Simulation summary

| Crystal | Space group | Functional | Result |
|---|---|---|---|
| RhO(OH) (rhodium(III) oxide hydroxide) | Fdd2 | DFT-r2SCAN | formation energy per atom -1.0 eV atom⁻¹ |
| rubidium sodium titanium fluoride (Rb₂NaTiF₆) | Immm | r2SCAN+U | atomic volume 15 Å³/atom |
| cesium silver titanium sulfide (CsAg₃TiS₄) | P-43m | r2SCAN+rVV10 | atomic volume 28 Å³/atom |
| BeBON | P3m1 | DFT-PBE | calculated band gap 6.4 eV |
| cesium technetium hydride (CsTcH₈) | P2/m | DFT-r2SCAN | volumetric mass density 3.22 g/cm³; formation energy with respect to competing phases 62 meV atom⁻¹; E_coh 2.68 eV atom⁻¹ |
| manganese oxide (Mn₁₁O₁₆) | P2 | r2SCAN+U | volumetric mass density 4.67 g/cm³ |
| AsTeI | C2/m | r2SCAN+rVV10 | atomic volume 32 Å³/atom |
| calcium cadmium nitride (Ca₂CdN₂) | I4/mmm | r2SCAN+rVV10 | volumetric mass density 4.33 g/cm³; formation energy with respect to competing phases -3 meV atom⁻¹; E_coh 3.80 eV atom⁻¹ |